Calculated properties

Formula  Symmetry  System  Theory  Calculated band gap [eV]
monoclinic ordered MgSe$_{0.75}$Te$_{0.25}$  Cm  uniaxially strained by +1% along [010], zero transverse strain  HSE06  2.94
monoclinic Ag2 Ga2 S1 Te3  C2  under 1.5 GPa  sX-LDA  1.40
rhombohedral Ag3 Cs1 K2 Sb2  R$\bar{3}$m  -  DD-RSH-CAM  1.87
trigonal N1 Sc2  P$\bar{3}$m1  -  HSE06  0.00
orthorhombic Ag1 Au1 Nb1  Cmme  -  PBEsol+DMFT  0.00
monoclinic Bi1 Nb1 O6 Sr2  C2/m  with the lattice vectors of Ba$_2$BiNbO$_6$  r²SCAN+rVV10  2.38
monoclinic Hf1 S5 Se1 Sn2  Cm  -4.5% [001] uniaxial strain  evGW0@PBEsol  1.48
monoclinic O8 Sn1 Sr2 Ti2  C2/m  -  PBEsol  2.95
ScTiP2  R-3m  -  r²SCAN+SOC  0.00
LaAu2AgAl2  P-3m1  -  HSE06  0.00
tetragonal Ag1 As1 Mn3  P$\bar{4}$m2  -  LDA  0.00
monoclinic F2 Li2 O6 Se1 Te1  Cm  -  LDA  2.60